tantalum nitride TaN (P-6m2), (10-10) cleavage through a layer of substitutional P on N sites, WC-type structure, 2.95 P per nm² or 1 per 4 primitive surface cells, neutral cell, cleaved between planes 1.70 Å apart, N-terminated on one side and Ta-terminated on the other by PBEsol on rescaled r²SCAN geometries (remark: not checked against measurements; may be of another magnetic state; the guest affects this cut only indirectly) -> change in the rigid work of separation per P atom (from the pure crystal's) -0.92 eV, peak traction (in rigid separation, estimated at r2SCAN's peak opening) 59.5 GPa, relative change in the peak traction (from the pure crystal's, estimated at r2SCAN's peak opening) -5.4 %